CoRu₂Sc₃ (C2/m, monoclinic), Fe(Ru), substitution level 1/8 | DFT-r2SCAN (remark: doubtful: the cells may be in different spin or electronic states, so their differences needn't come from the stated change) | ΔE_sub 0.79 eV
Pt₄Ru₅ (I4/mmm, tetragonal) | OFR2 | computed electronic band gap 0.00 eV
Hf₄Pd₃Rh (Pm, monoclinic), Co(Pd) (site 2 of 3), substitution level 1/12 | DFT-PBEsol | ΔE_sub 0.58 eV
Al₅PdY (P4/mmm, tetragonal), Ag(Pd), substitution level 1/4 | r²SCAN+SOC | ΔE_sub 2.45 eV
Lu4S5O3 (Cm) | DD-RSH-CAM | computed electronic band gap 3.98 eV
InPd₂ (Pnma, orthorhombic), (010) face, thickness t = 10.4 Å | DFT-HSE06 (remark: doubtful: it includes the strain energy of another functional's geometry) | surface formation energy 1.26 J m-2
S₂Se₈Sn₄Zr (P1, triclinic), neutral V(Se) (site 5 of 8), 30-site supercell | r²SCAN+D3(BJ) | average outward displacement of the defect's nearest neighbors 0.288 Å | maximum host-atom displacement Δr_max 0.325 Å
CaMgPd (Pnma, orthorhombic), (100) face, thickness t = 14.5 Å | PET-OMAD-S (machine-learned potential) | surface formation energy 0.99 J m-2